1. reaction of [Zn(C3H4N2)2(H2O)4]²⁺ with C3H4N2 in water to give [Zn(C3H4N2)3(H2O)3]²⁺ and H2O, ligand, in any protonation state: imidazole: ωB97M-V/SMD//B3LYP-D4 with 12 explicit outer waters (remark: this method missed its lab check; the method's mean absolute error on like measurements is 2.5 log units) log10 of the binding constant at 25 °C 3.3, standard Gibbs energy of reaction at 25 °C -19.0 kJ/mol